| formula | symmetry | system | theory | remark | result |
|---|---|---|---|---|---|
| free-standing Hf0.5Zr0.5O2 slab (parent phase: polar orthorhombic Pca21, orientation: (101), cation layers: 8) | - | polar axis c, Hf and Zr in alternate planes, with 1 × (3 O replaced by 2 N) on each face per 37 Å² cell, faces named by its polarization as cut | r2SCAN+rVV10 | not checked against measurements | energy of the crystal that it was cut from relative to the bulk monoclinic (P21/c) phase 38.7 meV per cation |
| α-quartz SiO2(0001) with 9.7 F per nm² | - | etch step (*O)SiF3 + CH3F(g) → *OCH3 + SiF4(g) (CH3F breaking the last Si-O back bond; once the site has reacted with 1 HF), 1.44 nm² cell | RPBE//r2SCAN+rVV10 | not checked against measurements; other bonds change too | reaction energy (from the separated reactants to the separated products) -0.49 eV; reaction energy (from the separated reactants to the adsorbed products, before desorption) 0.13 eV; desorption energy of the gaseous product -0.61 eV |
| amorphous In-Ga-Zn-O (In:Ga:Zn = 3:1:1) | - | In atom (with a share of the trapped electrons; neighbours O at 2.15, 2.20, 2.24, 2.27 and 2.44 Å; nearest metal In at 2.93 Å; 1.95 Å from the defect) at an O vacancy (charge 0; the missing O was bonded to 3 In and 1 Zn; nearest metals In at 2.0 Å, In at 2.1 Å, Zn at 2.5 Å, In at 2.7 Å and Zn at 2.9 Å) | LAK ΔSCF on r2SCAN geometries | not checked against measurements; a learned potential made the glass; it may ionize in a larger cell | core-level In 3d binding-energy shift (relative to its element's mean in the defect-free film) -0.61 eV |
| reduced-density amorphous InGaZnO4 (ρ = 5.24 g cm⁻³) | - | H atom (neighbours Zn at 1.62 Å (which has 2 O), Zn at 1.69 Å (3 O); nearest O at 2.60 and 2.69 Å) at an O vacancy with one H 2.4 Å away (charge -1; as H on metal; the missing O was bonded to 1 Ga and 2 Zn; the metals nearest to the vacant site are Zn at 1.5 Å, Ga at 1.6 Å, Zn at 1.6 Å, Zn at 3.5 Å and Ga at 3.6 Å) | LAK on r2SCAN geometries | such values missed their lab check, which had only other elements; a learned potential made the glass; metals trap two of the electrons, and in HSE06 such forms are almost never as stable as charge +1 | quadrupole coupling C_Q of ²H 0.081 MHz; field-gradient asymmetry η 0.17 |
| amorphous In-Ga-Zn-O (In:Ga:Zn = 1:4:1) | - | Ga atom (bonded to 4 O; 2.52 Å from the defect) at interstitial H (charge -1; as H on metal; nearest metals In at 1.8 Å, Ga at 2.2 Å, Ga at 2.5 Å, Ga at 2.7 Å and In at 2.8 Å) | r²SCAN | such values missed their lab check; a learned potential made the glass; usually not the lowest form at this charge; includes a lasting rearrangement of the glass | quadrupole coupling C_Q of ⁷¹Ga 17.3 MHz; field-gradient asymmetry η 0.58 |
| amorphous In-Ga-Zn oxide (In:Ga:Zn = 3:2:1) | - | In atom (with a share of the trapped electrons; neighbours O at 2.05, 2.23, 2.25 and 2.27 Å; nearest metal Ga at 2.84 Å; 1.78 Å from the defect) at an O vacancy with one H 2.0 Å away (charge -1; as H on metal; the missing O was bonded to 3 In and 1 Ga; the metals nearest to the vacant site are Ga at 1.8 Å, In at 1.8 Å, In at 2.2 Å, In at 2.4 Å and Ga at 3.8 Å) | LAK ΔSCF on r2SCAN geometries | not checked against measurements; a learned potential made the glass; it may ionize in a larger cell; metals trap two of the electrons, and in HSE06 such forms are almost never as stable as charge +1; without the cell's charged background, about 0.2 eV higher per unit of positive charge | core-level In 3d binding-energy shift (relative to its element's mean in the defect-free film) -0.73 eV |
| β-Ga2O3 | C2/m | Sn on Ga's site next to interstitial O, charge 0, spin 1/2, on the Ga site with 6 O at a mean 2.00 Å, about C1 symmetry, nucleus: Sn with 7 O at 2.04 to 2.20 Å, part of the defect, 2.2 Å from the atom with the most spin | HSE | this charge is never the stable one; the isotropic part lacks core polarization | principal ¹¹⁹Sn hyperfine value (smallest in size) 364 MHz; principal ¹¹⁹Sn hyperfine value (middle in size) 370 MHz; principal ¹¹⁹Sn hyperfine value (largest in size) 405 MHz |
| amorphous Si3N4 with NH2 and NH (rearranged configuration) | - | one impact of a neutral 25 eV He atom, projectile launched perpendicular to the surface, aimed to miss nitrogen 4.2 Å deep by 1.12 Å and silicon 5.2 Å deep by 0.41 Å, 0 K substrate, depths taken from the highest host atom, negative above it | r2SCAN molecular dynamics | the pseudopotentials make the closest collision's repulsion too low; one trajectory, not a mean; a learned potential made the glass | kinetic energy of the projectile (at 11.7 fs) 22.68 eV; kinetic energy of the projectile (at 13.7 fs) 18.41 eV; kinetic energy of the projectile (at 17 fs) 9.17 eV; kinetic energy of the projectile (at 21.9 fs) 13.83 eV; kinetic energy of the projectile (at 31.2 fs) 13.02 eV; kinetic energy of the projectile (at 44 fs) 13.08 eV |
| amorphous Al2O3 on amorphous In3GaZn2O8 | - | O atom (bonded to 1 Al at 1.73 Å, 1 Zn at 1.94 Å and 1 In at 2.06 Å; 2.8 Å from the defect's centre; 0.2 Å into the amorphous In3GaZn2O8 from the interface) at an O vacancy with added H (charge +1; 0.8 Å into the amorphous In3GaZn2O8 from the interface) in a stack | PBEsol ΔSCF on HSE06 geometries | atoms' shifts narrowly missed their lab check; one small model of the interface | core-level O 1s binding-energy shift (relative to the same atom without the defect) 0.11 eV; initial-state part of the O 1s shift (relative to the same atom without the defect) 0.17 eV; final-state (screening) part of the O 1s shift (relative to the same atom without the defect) -0.06 eV |
| gas-phase formation of GeCl2(OH)2 and HCl from GeCl3OH and H2O by protonolysis | - | - | transition-state theory with Eckart tunneling on r2SCAN-D4//ωB97X-D3(BJ) | the same calculation in ωB97M-V missed its lab check on rates | log10 of the rate constant in cm³ molecule⁻¹ s⁻¹ (100 °C, high-pressure limit) -22.5; log10 of the rate constant in cm³ molecule⁻¹ s⁻¹ (200 °C, high-pressure limit) -20.8; log10 of the rate constant in cm³ molecule⁻¹ s⁻¹ (300 °C, high-pressure limit) -19.6; log10 of the rate constant in cm³ molecule⁻¹ s⁻¹ (400 °C, high-pressure limit) -18.8 |
| hydroxylated w-ZnO(10-10), 3.0 OH_t + 3.0 OH_b + 3.0 H2O per nm² | - | surface O atom (bonded to H and Zn, and to Hf of the adsorbate; accepting an H bond from O; 0.1 Å above the adsorbate-free surface's top heavy atom) beside the adsorbed product of the step O-H* + Hf(NEtMe)4 → O-Hf(NEtMe)3* + HNEtMe, adsorption density 0.75 nm⁻² | r2SCAN+rVV10 | the product may have lower forms | bond length O-H 0.97 Å; bond length O-Zn 1.96 Å; bond length O-Hf (to the adsorbate) 2.21 Å; hydrogen-bond length from H to its acceptor (accepted from O) 2.03 Å |
| α-Al2O3 | - | Al-site Ta (Ta_Al), μ_tot(q = -1) = 3 μB, μ_tot(q = -2) = 2 μB | HSE | - | transition level above valence band (-1/-2) 7.79 eV; transition level below conduction band (-1/-2) 0.33 eV |
| GeS2 glass | - | one CO molecule, at the bottleneck of one simulation cell, centered 2.85 Å from the nearest atom of the unperturbed glass, shortest guest–host contact C···S 3.21 Å | r2SCAN on r2SCAN+rVV10 geometries | not checked against measurements; a learned potential made the glass; the barrier is only a lower bound for its path | barrier to permeation (highest point of the easiest path through the glass, relative to the free gas) 0.95 eV; barrier to diffusion (highest point of the easiest path through the glass, relative to the lowest site) 1.05 eV |
| zincblende Si0.5Ge0.5 | F-43m | Si-site Nb (Nb_Si), an ordered alloy, charge 0, spin 1/2, about D2d symmetry, nucleus: Si with 4 Ge at 2.39 to 2.40 Å, 7.85 Å from the atom with the most spin, mean of 8 alike | PBEsol on HSE06 geometries | the isotropic part lacks core polarization | isotropic ²⁹Si hyperfine coupling a -2.29 MHz; axial ²⁹Si hyperfine coupling b (A∥ = a + 2b) 0.12 MHz |
| Au | Fm-3m | free-standing 0.71 nm thick (111) film, 3 atomic layers, with 6.8 H atoms/nm² adsorbed in an ordered layer on the top face, 300 K, current along [1-21] | RPBE on rescaled r2SCAN geometries | not checked against measurements | ballistic conductance per width (Fermi level shifted by -0.2 eV) 6.62 G₀/nm; ballistic conductance per width (Fermi level shifted by -0.1 eV) 7.01 G₀/nm; ballistic conductance per width (Fermi level shifted by +0.1 eV) 5.89 G₀/nm; ballistic conductance per width (Fermi level shifted by +0.2 eV) 5.89 G₀/nm |
| an N vacancy with added H near the interface of h-BN on monolayer WSe2 | - | 1.9 Å into the h-BN from interface 1 | r2SCAN+rVV10 | one site in one model; one charge is only metastable; includes a wider rearrangement of the stack; its depth differs with its charge; the same calculation in HSE06 missed its lab check | transition level above valence band of monolayer WSe2 (+2/+1) -0.09 eV; transition level above valence band of monolayer WSe2 (+2/0) -0.37 eV; transition level above valence band of monolayer WSe2 (+1/0) -0.65 eV |
| Ge(100)-2×1 saturated with one OH and one H per dimer (OH groups aligned on one side of the row) | - | band of the rock of CH3 bonded to Si (mixed with the antisymmetric Si-C stretch of CH3 bonded to Si; the 3rd highest in wavenumber of 3 such; 2 modes per cell) at the reacting site after the step O-H* + SiMe3(NMe2) → O-SiMe3* + HNMe2, simulation cell of 1.3 nm² | GGA-PBEsol | not checked against measurements; the product may have lower forms | infrared intensity (per cell, field normal to the surface) 6.5 km/mol |
| amorphous In-Ga-Zn oxide (In:Ga:Zn = 1:2:1) | - | Ga atom (with a share of the trapped electrons; neighbours O at 1.86, 1.98 and 1.99 Å; nearest metal Zn at 2.36 Å; 3.17 Å from the defect) at interstitial H (charge -1; as a hydroxyl; nearest metals Zn at 2.2 Å, Ga at 2.2 Å, In at 2.7 Å, Zn at 2.8 Å and Ga at 3.1 Å) | LAK on r2SCAN geometries | such values missed their lab check; a learned potential made the glass; metals trap two of the electrons, and in HSE06 such forms are almost never as stable as charge +1 | quadrupole coupling C_Q of ⁷¹Ga -29.1 MHz; field-gradient asymmetry η 0.74 |
| Ta(NH2)F5(ads) → Ta(NH2)F4(ads) + F(ads) on ε-TaN(10-11) (N termination) | - | - | optB88-vdW//rev-vdW-DF2 | the same calculation in rev-vdW-DF2 missed its lab check; a bond is so stretched that an adsorbate may be little more than its pieces | activation barrier from the adsorbed reactant 0.07 eV |
| monoclinic HfO2 | P2_1/c | N-Nb pair (N_i–Nb_Hf), charge +1, spin 1/2, about C1 symmetry, nucleus: O with 1 N at 1.33 Å, 1 Nb at 2.03 Å and 2 Hf at 2.52 to 2.75 Å, part of the defect, 1.33 Å from the atom with the most spin | HSE | this charge is never the stable one | isotropic ¹⁷O hyperfine coupling a -32.3 MHz; axial ¹⁷O hyperfine coupling b (A∥ = a + 2b) -61.8 MHz; quadrupole coupling eQVzz/h of ¹⁷O -8.29 MHz; field-gradient asymmetry η 0.39; net spin on the atom (in its Voronoi cell) 0.338 electrons; net s spin on the atom (in its PAW sphere) 0.006 electrons |
| CH3CH(CH3)OH on the (0001) surface of ruthenium precovered with 2.9 CH2CHCH2 species per nm² | - | A = 1.02 nm² | r2SCAN+rVV10//rev-vdW-DF2 | the same calculation in rev-vdW-DF2 missed its lab check on clean surfaces; it binds differently on the clean surface | change in adsorption energy from the clean surface (positive if weaker) 0.27 eV |
| NbAl3 | I4/mmm | brittle cleavage parallel to the (101) crystallographic plane, D0₂₂, 0.87 Å interlayer spacing across the cut, pure-Al outer layer on each face | r²SCAN | r2SCAN probably overstates the clean faces' magnetism | rigid separation energy (at a rigid opening of 0.15 Å) 0.106 J/m²; rigid separation energy (at a rigid opening of 0.3 Å) 0.371 J/m²; rigid separation energy (at a rigid opening of 0.45 Å) 0.733 J/m²; rigid separation energy (at a rigid opening of 0.6 Å) 1.145 J/m²; rigid separation energy (at a rigid opening of 0.67 Å) 1.346 J/m²; rigid separation energy (at a rigid opening of 0.8 Å) 1.717 J/m² |
| IrSi | Pnma | Ir-site Cu (Cu_Ir) | optB86b-vdW on r2SCAN geometries | not checked against measurements | solution energy (against bulk Cu and bulk Ir) 0.66 eV |
| single iridium adatom at the B-type step edge, with its triangular microfacet, on osmium (0001) | - | - | transition-state theory on PBEsol with r2SCAN+rVV10's prefactor | the same calculation in r2SCAN+rVV10 missed its lab check on barriers | rate per path of hopping along the step's foot (25 °C) 0.00047 s⁻¹; rate per path of hopping along the step's foot (100 °C) 0.53 s⁻¹; rate per path of hopping along the step's foot (250 °C) 1600 s⁻¹; rate per path of hopping along the step's foot (400 °C) 130000 s⁻¹ |
| hexagonal BN | - | B-site Mg (Mg_B), charge state 0, total spin S = 1/2, near-C1 symmetry, experimental lattice constants | PBEsol on HSE06 geometries | - | net spin on all the B atoms 0.05 electrons; net spin on all the Mg atoms 0.01 electrons; net spin on all the N atoms 0.94 electrons |
| polar orthorhombic Hf0.75Zr0.25O2 (space group 29) with a cation-site Ti fraction of 3.12% | - | relaxed lattice parameters and positions (zero stress), one Hf23Zr8TiO64 SQS, no configurational averaging | r2SCAN+rVV10 | not checked against measurements | calculated band gap (counting any defect levels) 3.37 eV |
| diamond-cubic Si (Fd-3m) with 3.12% of its atoms replaced by Se (1.5×10²¹ cm⁻³) | - | regularly spaced neutral dopants, constrained to the pristine r2SCAN cell | r²SCAN | - | mean linear lattice strain if the cell were freed 0.213 %; linear lattice strain per dopant density 1.37 Å³ |
| otherwise H-covered Si(110) | - | band of the antisymmetric deformation of GeH3 bonded to Ge (mixed with the antisymmetric deformation of GeH3 bonded to Si; 2 modes per cell) at the reacting site after the step Ge2H6(g) → GeH3* + GeH3* (at two bonded surface atoms (bare Si and bare Ge)), 1.3 nm² cell | GGA-PBEsol | not checked against measurements; the product may have lower forms | infrared intensity (per cell, field normal to the surface) 0.2 km/mol |
| glassy HfOF2 | - | reaction Hf* + 4 F* + 3 C2H6(g) → Hf vacancy + HfF(C2H5)3(g) + 3 HF(g) at a top Hf atom (originally bonded to 6 F), cell area 1.39 nm² | RPBE//r2SCAN+rVV10 | r2SCAN+rVV10 missed its lab check on which materials etch; one site of one small amorphous model | overall reaction energy per atom removed 8.24 eV |
| gas-phase reaction Pt(CO)3(PH3) → Pt(CO)2(PH3) + CO | - | - | ωB97M-V//PBE0-D3(BJ) | not checked against measurements | Gibbs energy of reaction at 298 K and 1 bar 8 kJ/mol; Gibbs energy of reaction at 500 K and 1 bar -26 kJ/mol; Gibbs energy of reaction at 700 K and 1 bar -59 kJ/mol |
| aqueous cleavage of the Si-C bond of SiF3-CH2F (a cluster model of a low-k film, as made or after a plasma) by OH⁻ | - | explicit solvation by 3 further H2O, 1 mol dm⁻³ etchant, by an associative mechanism | ωB97M-V/SMD//B3LYP-D4 | this method missed its lab check | electronic energy of the reactant complex relative to the separated reactants -21.1 kJ/mol; electronic energy of the intermediate relative to the separated reactants (adduct) -161.2 kJ/mol; electronic energy of the second transition state relative to the separated reactants (Si-O forms, Si-C breaks and H transfer) -17.9 kJ/mol; electronic energy of the product complex relative to the separated reactants -260.5 kJ/mol |
| P21/c polymorph of HfO2 with an overall cation-site Y occupancy of 6.25%, a compensating O-site vacancy fraction of 1.56% and the dopants ordered to fill contiguous cation planes one at a time, perpendicular to the polar polymorph's c axis | - | σ = 0, Hf30Y2O63 supercell | DFT-LDA | not checked against measurements | energy relative to the polar Pca21 phase -39.3 meV per formula unit |